Calculated properties

At the RPBE on r2SCAN geometries level, zirconium impurity atoms dissolved in rhenium (Re) (space group P63/mmc) (remark: the same calculation in r2SCAN missed its lab check on differences between solutes) shows an equilibrium vacancy-mechanism diffusion activation energy Q, measured from its lowest-energy site of 4.14 eV.
At the r2SCAN on HSE06 geometries level, the complex formed by F incorporated on the O sublattice and Cl incorporated on the O sublattice in baddeleyite (zirconia) (charge +1, spin 1/2, on the O site with 3 Zr at a mean 2.09 Å and the O site with 3 Zr at a mean 2.09 Å, about C1 symmetry, nucleus: O with 4 Zr at 2.11 to 2.29 Å, 2.11 Å from the atom with the most spin) shows an eQV_zz/h at the ¹⁷O nucleus of -0.50 MHz and a local spin population from Voronoi analysis of 0.074 electrons.
According to DD-PBE0 on HSE06 geometries, Au incorporated on the Si sublattice in 4H-silicon carbide (space group P63mc) (4H polytype, charge -2, spin 1/2, on the hexagonal site of Si, about Cs symmetry, nucleus: C with 4 Si at 1.87 to 1.90 Å, 4.79 Å from the atom with the most spin, mean of 4 alike) has an A_iso(¹³C) of 4.67 MHz, an anisotropic ¹³C HFC A_aniso (A∥ = A_iso + 2A_aniso) of 1.22 MHz and a local spin population from Voronoi analysis of 0.011 electrons.
At the transition-state theory with Eckart tunneling on CCSD(T)//ωB97X-D3(BJ) level, gas-phase protolytic ligand exchange between SnCl4 and CH3C(O)OH forming Sn(CH3C(O)O)Cl3 and HCl (remark: the same calculation in ωB97M-V missed its lab check on rates; its basis overbinds saddles with such heavy atoms, so the barrier is probably too low) shows a log10 of the high-pressure-limit rate constant (cm³ molecule⁻¹ s⁻¹) at 100 °C of -20.1, a log10 of the high-pressure-limit rate constant (cm³ molecule⁻¹ s⁻¹) at 200 °C of -18.9, a log10 of the high-pressure-limit rate constant (cm³ molecule⁻¹ s⁻¹) at 300 °C of -18.1 and a log10 of the high-pressure-limit rate constant (cm³ molecule⁻¹ s⁻¹) at 400 °C of -17.5.
At the HSE06 hybrid DFT level, Ga on Al's site next to interstitial H in alpha-Al2O3 (space group R-3c) (net spin 1 μB at charge -2 and 0 μB at charge -3, in a metastable form at charge -3) (remark: the pair isn't bound at some charges) shows a ΔQ (-2/-3) of 1.64 amu^½ Å and a max. atomic displacement, -2/-3 of 0.14 Å.
At the HSE06 on r2SCAN geometries level, a Ga atom (bonded to 5 O; 3.73 Å from the defect) at interstitial H (charge -1; as H on metal; nearest metals In at 1.7 Å, Ga at 1.8 Å, Ga at 2.5 Å, Zn at 3.1 Å and Ga at 3.4 Å) in a-InGaZnO (In:Ga:Zn = 1:2:1) (remark: such values missed their lab check; a learned potential made the glass; usually not the lowest form at this charge; includes a lasting rearrangement of the glass) shows a ⁷¹Ga NMR quadrupolar coupling parameter C_Q of 10.5 MHz.
At the TASK on r2SCAN geometries level, cubic SrTiO3 (Pm-3m) with Y on 6.25% of the Sr sites (1.0×10²¹ cm⁻³) (periodic array of neutral dopants, at the undoped r2SCAN lattice, no spin-orbit coupling) (remark: the same calculation in HSE06 missed its lab check; forms that distort the whole host were lower) shows a Fermi energy E_F above the valence-band maximum (VBM) of 2.965 eV, an electron optical mass of 0.773 mₑ and an unscreened plasma frequency of 1.37 eV.
At the HSE06 hybrid DFT level, Be on Ga's site next to Hf on Ga's site in β-Ga2O3 (space group C2/m) (in its lowest form at each charge) (remark: the supercell may bias an open shell's anisotropy; not checked against measurements) shows a lowest eigenvalue of the elastic dipole tensor in charge state +1, with the Fermi level at the VBM (positive for lattice expansion) of 0.0 eV, an intermediate principal value of the elastic dipole tensor (positive = expansive) for charge state +1, Fermi level at the VBM of 0.8 eV and a largest elastic dipole eigenvalue at charge +1, Fermi energy at the valence-band maximum (positive if the lattice expands) of 4.2 eV.
According to r2SCAN molecular dynamics, the recoil ejection of SiH2 from the surface of Si(110), with one H on each top Si atom, then modified (added H: 1.6 per nm²) (kick along the outward normal to the group SiH2 as a whole, which has 2 Si-Si bonds to the surface and whose Si lies 1.30 Å below the highest atom, 1.25 nm² cell at 0 K, one trajectory after a recoil of 6.839 eV) has a ΔE_pot(t = 8.22 fs) of 0.80 eV, a ΔE_pot(t = 17.37 fs) of 2.35 eV, a ΔE_pot(t = 28.11 fs) of 3.90 eV, a ΔE_pot(t = 42.12 fs) of 5.03 eV and a ΔE_pot(t = 65.56 fs) of 5.80 eV.
At the LAK on r2SCAN geometries level, an O atom (bonded to 3 Ga; 2.69 Å from the defect) at interstitial H (charge +1; as a hydroxyl; nearest metals Ga at 2.4 Å, Ga at 2.4 Å, Ga at 3.0 Å, Ga at 3.1 Å and In at 3.4 Å) in amorphous ternary oxide containing indium and gallium in a mole ratio of 1 to 2 (remark: such values missed their lab check; a learned potential made the glass; the sign means little, as η is near 1) shows a ¹⁷O QCC (C_Q) of -4.17 MHz.
According to r2SCAN meta-GGA, platinum dialuminide (PtAl2) (space group Fm-3m) (C1 fluorite lattice, fully relaxed shear along [110] on the (001) plane) (remark: past the first instability in r2SCAN) has a deformation energy (10.5% strain in shear) of 28.8 meV/atom, a deformation energy (14% strain in shear) of 50.0 meV/atom, a deformation energy (17.5% strain in shear) of 75.6 meV/atom, a deformation energy (21% strain in shear) of 104.3 meV/atom, a deformation energy (24.5% strain in shear) of 137.0 meV/atom and a deformation energy (28% strain in shear) of 173.4 meV/atom.
According to r2SCAN ΔSCF on r2SCAN+rVV10 geometries, a surface O atom (bonded to 2 Ga, and to Hf of the adsorbate; 1.4 Å below the adsorbate-free surface's top heavy atom) beside the adsorbed product of the step O-Hf(NEtMe)3* + H2O → O-Hf(NEtMe)2(OH)* + HNEtMe (earlier: Hf(NEtMe)4 binds at O-H and loses NEtMe as HNEtMe) on a-InGaZnO4 (6.9 OH/nm²) (at a coverage of 0.86/nm²) (remark: its lab check passed, but had no case like this; one small patch, and a learned potential made the glass; the surface is metastable, as it has a lower form; the product may have lower forms) has an O 1s core-level binding energy (CLBE, from the surface's pre-adsorption vacuum level, aligned to one measured peak) of 535.04 eV, a binding energy offset of the oxygen 1s photoemission peak from the substrate's own peak of 0.50 eV, an initial-state contribution to the substrate-referenced oxygen 1s binding-energy shift of 0.00 eV and a ΔBE_final(O 1s) vs. substrate peak of 0.50 eV.